Calculated properties

W-Cu-In compound WCu2In (P4/mmm)
functional: r2SCAN meta-GGA
atomic volume: 15 Å³/atom

LuNbSe4 (P2/c)
functional: BEEF-vdW
atomic volume: 25 Å³/atom